{"formula": "gas-phase reaction MoO2(acac)2 + C6H5OH → MoO(OC6H5)(acac)2(OH)", "case": "second reactant: a molecular model of a phenolic hydroxyl; surface modeled: an oxidised carbon mask, or a resist; acac: acetylacetonate", "xc": "transition-state theory with Eckart tunneling on PW6B95-D3(BJ)//ωB97X-D3(BJ)", "remark": "not checked against measurements", "log10 rate constant (cm3 molecule-1 s-1, 100 °C, high-P limit)": -29.0, "log10 rate constant (cm3 molecule-1 s-1, 200 °C, high-P limit)": -26.5, "log10 rate constant (cm3 molecule-1 s-1, 300 °C, high-P limit)": -24.9, "log10 rate constant (cm3 molecule-1 s-1, 400 °C, high-P limit)": -23.7}
{"formula": "Br-covered Rh(111) at a coverage of 5.4 Br atoms/nm², starting from the clean surface", "case": "reaction HBr(g) → Br(surface) + 1/2 H2(g), lateral cell area of 0.75 nm²", "xc": "RPBE//r²SCAN+rVV10", "remark": "r2SCAN+rVV10 missed its lab check; r2SCAN+rVV10's magnetism here may be an artefact", "mean energy of reaction for building up this coverage from zero [eV]": -1.01}
{"formula": "transition state of the gas-phase reaction Ru(C2H5)Cp(CO)2 + Si(OH)(OSiH3)3 → Ru(OSi(OSiH3)3)Cp(CO)2 + C2H6", "case": "singlet path, step 2 of 2; second reactant: a molecular model of a lone silanol; surface modeled: silica", "xc": "ωB97X-D3(BJ)", "hydrogen–carbon distance for the bond that the reaction forms [Å]": 1.12, "Mayer bond order (MBO) of the H–C bond created during the reaction": 0.81}
{"formula": "SiH2Cl2(ads) on TaSi2(10-12) (Si-term., 7.9 CH3O/nm² preadsorbed)", "case": "simulation cell of 1.53 nm² in the surface plane", "xc": "r²SCAN+rVV10//rev-vdW-DF2", "remark": "the same calculation in rev-vdW-DF2 missed its lab check on clean surfaces; the surface itself rearranges; the layer rearranges into a lower form than its reference; an adsorbed state may be short-lived; it may split as it lands; the layer has a lower arrangement that the search missed; the search may have missed a lower arrangement of the layer; may include a further rebuilding of the surface", "E_ad (negative = bound) [eV]": -0.35}
{"formula": "ZnSnO3 in the amorphous state", "case": "reaction Sn-O + NH3 → Sn-NH2 + H-O of one molecule with one Sn-O bond, at the transition state, for one typical 2.04 Å Sn–O bond, with the attacked Sn bonded to 6 O and the leaving O to 2 Sn and 1 Zn at 127° and 128° to the bond", "xc": "r²SCAN+rVV10", "remark": "a learned potential made the glass; other bonds change too; a higher saddle may lie on the way", "separation between the Sn under attack and the departing O [Å]": 2.26, "distance between the attacked Sn and the N of the molecule [Å]": 2.50, "distance of the transferred hydrogen atom from the molecule's nitrogen atom [Å]": 1.62, "interatomic distance between the departing O and the migrating H [Å]": 1.02}
{"formula": "HfO2", "sg": "Pca21", "case": "Al on Hf's site next to a vacancy of O, charge 0, spin 1/2, on the O site with 4 Hf at a mean 2.18 Å, about C1 symmetry, nucleus: Hf with 6 O at 2.03 to 2.25 Å, 3.42 Å from the atom with the most spin", "xc": "HSE06 hybrid DFT", "remark": "the electron may be partly the host's own", "net spin within the atom's Voronoi cell [electrons]": 0.144, "N_s↑ − N_s↓ in the atom's PAW sphere [electrons]": 0.001, "PAW-sphere p spin population of the atom [electrons]": 0.004, "integrated d spin density inside the atomic PAW sphere [electrons]": 0.068}
{"formula": "substrate-free Hf0.5Zr0.5O2 film with a thickness of 12 cation layers, cut parallel to the (011) plane of the polar Pca21 crystal", "case": "P_s along c, interleaved Hf and Zr atomic layers, H⁺(ads) on the negative surface and OH⁻(ads) on the positive, 1 each per 37 Å² cell", "xc": "r²SCAN+rVV10", "remark": "not checked against measurements; the bare film is only metastable; sensitive to the arrangement of H", "ionization energy shift with respect to the bare film (referenced to the bulk band edge, average of both faces) [eV]": 0.27}
{"formula": "one Zr atom replacing an Ni atom in the topmost plane of the spin-polarized, ferromagnetic Ni(111) surface", "xc": "rev-vdW-DF2", "remark": "this method missed its lab check on pure metals", "Zr-for-Ni substitutional energy E_subst (reference states: pure solid Zr, pure ferromagnetic solid Ni) [eV]": -1.62, "impurity segregation energy, E(this site) − E(same site type 4.0 Å deep) [eV]": -0.73}
{"formula": "gaseous RhCl(PF3)2", "case": "10 Pa in 100 Pa of N2", "xc": "unimolecular rate theory on ωB97M-V//PBE0-D3(BJ)", "remark": "this method missed its lab check on main-group rates; faster routes may be missing", "log k upper limit (base 10, k in s⁻¹) for total one-step unimolecular decomposition at 100 °C": -9.3, "log k upper limit (base 10, k in s⁻¹) for total one-step unimolecular decomposition at 200 °C": -3.0, "log k upper limit (base 10, k in s⁻¹) for total one-step unimolecular decomposition at 300 °C": 1.0}
{"formula": "reaction RuH* + H* → Ru* + H2* on Al/Ru-terminated RuAl(110)", "xc": "RPBE//rev-vdW-DF2", "remark": "this method puts whole depositions too far uphill", "surface reaction energy ΔE, each adsorbate in its own cell [eV]": 0.19}
{"formula": "one Zr atom on a free-standing octahedral (1T) PtS2 monolayer missing one S atom from the upper face and a nearest S atom from the lower face", "xc": "r²SCAN+rVV10", "remark": "this method missed its lab check; the empty opening is metastable; a lower state that displaces an atom of the sheet isn't counted", "depth of the deepest binding site below the free-atom energy (positive if bound) [eV]": 7.40, "energy change on moving one Zr atom from the bulk to its most stable site [eV]": -1.45, "energy of the most strongly bound site measured from the adatom state on the pristine sheet [eV]": -1.93}
{"formula": "interstitial O2 molecule in a-InGaO with In:Ga = 1:5", "xc": "HSE06 hybrid DFT", "remark": "a learned potential made the glass; not checked against measurements; only 4 of 8 sites gave a value; it may sooner change its charge at most sites; a lower hop is often missed; one hop doesn't show how mobile it is; the sites that gave a value needn't be typical", "standard deviation across sites next to voids of the minimum single-jump diffusion barrier of O2 (q = 0) [eV]": 0.79}